Computed values

Task: estimate the HSE result for CuZr2Ti [P4mm, tetragonal] (remark: doubtful: it includes the strain energy of another functional's geometry).
Answer: enthalpy of formation -0.02 eV per atom